Computed values

O3 Pt3 S1 (R-3c) was studied in DFT (r2SCAN) (remark: doubtful: the cell and its end members may not have kept one structure), where its ΔE_mix vs. Pm-3n Pt3O4 and Pm-3n Pt3S4 equals 53.74 meV/atom.